Within DFT (PBEsol), the (1 0 0) surface plane of Mg2SnSiN4 (I-4, no. 82) (11.8 Å thick) (remark: doubtful: it includes the strain energy of another functional's geometry) is found to have a surface energy σ of 2.95 J/m².

Within DFT (PBEsol), the (0 1 0) surface plane of Li2ScBiS4 (C2/m, no. 12) (3.8 Å thick) is found to have a surface energy σ of 0.48 J/m².